We ran rev-vdW-DF2 on Ru(EtCp)2 adsorbed on bare Rh(111) (molecular adsorption, coverage 1.01 nm⁻²) (remark: partly dissociated, with a bond stretched by over 18%) and found that its shortest bond from adsorbate Ru to surface Rh is 2.54 angstrom.